Within scalar-relativistic LDA, a neutral Ta atom interacting with a neutral Re atom in vacuum (head-on approach along the lowest potential curve found, at the stated c.m. energy) (remark: not checked against measurements) is found to have a minimum interatomic separation R_min in a collision at 300 eV of 0.972 Å, a minimum interatomic separation R_min in a collision at 1000 eV of 0.754 Å and a minimum interatomic separation R_min in a collision at 3000 eV of 0.576 Å.
Within scalar-relativistic ωB97M-V, a neutral C atom interacting with a neutral Cr atom in vacuum (head-on approach along the lowest potential curve found, at the stated c.m. energy) (remark: not checked against measurements) is found to have a minimum interatomic separation R_min in a collision at 1000 eV of 0.3306 Å and a minimum interatomic separation R_min in a collision at 3000 eV of 0.2033 Å.
Within scalar-relativistic PBE0, a neutral V atom interacting with a neutral Tl atom in vacuum (head-on approach along the lowest potential curve found, at the stated c.m. energy) (remark: not checked against measurements; lacks spin-orbit coupling, which matters here) is found to have a minimum interatomic separation R_min in a collision at 1 eV of 2.099 Å, a minimum interatomic separation R_min in a collision at 3 eV of 1.956 Å, a minimum interatomic separation R_min in a collision at 10 eV of 1.718 Å, a minimum interatomic separation R_min in a collision at 30 eV of 1.449 Å and a minimum interatomic separation R_min in a collision at 100 eV of 1.144 Å.
a neutral N atom interacting with a neutral Sb atom in vacuum (head-on approach along the lowest potential curve found, at the stated c.m. energy) was studied in scalar-relativistic ωB97M-V (remark: not checked against measurements), where its minimum interatomic separation R_min in a collision at 1000 eV equals 0.4526 Å and its minimum interatomic separation R_min in a collision at 3000 eV equals 0.289 Å.
a neutral Ba atom interacting with a neutral Lu atom in vacuum (head-on approach along the lowest potential curve found, at the stated c.m. energy) was studied in scalar-relativistic CCSD(T) (remark: not checked against measurements; less sure, as one determinant describes the pair poorly), where its minimum interatomic separation R_min in a collision at 10 eV equals 1.921 Å.
Within scalar-relativistic Hartree-Fock, an isolated pair of neutral Li and As atoms (lowest electronic state found, head-on collision, by centre-of-mass energy) (remark: not checked against measurements) is found to have a minimum interatomic separation R_min in a collision at 1000 eV of 0.2752 Å and a minimum interatomic separation R_min in a collision at 3000 eV of 0.1636 Å.
Within scalar-relativistic CCSD(T), a neutral C atom interacting with a neutral Cs atom in vacuum (head-on approach along the lowest potential curve found, at the stated c.m. energy) (remark: not checked against measurements) is found to have a minimum interatomic separation R_min in a collision at 1000 eV of 0.4412 Å and a minimum interatomic separation R_min in a collision at 3000 eV of 0.2787 Å.
a neutral V atom interacting with a neutral In atom in vacuum (head-on approach along the lowest potential curve found, at the stated c.m. energy) was studied in scalar-relativistic PBE0 (remark: not checked against measurements), where its minimum interatomic separation R_min in a collision at 1 eV equals 2.057 Å, its minimum interatomic separation R_min in a collision at 3 eV equals 1.914 Å, its minimum interatomic separation R_min in a collision at 10 eV equals 1.673 Å, its minimum interatomic separation R_min in a collision at 30 eV equals 1.402 Å, its minimum interatomic separation R_min in a collision at 100 eV equals 1.101 Å and its minimum interatomic separation R_min in a collision at 300 eV equals 0.836 Å.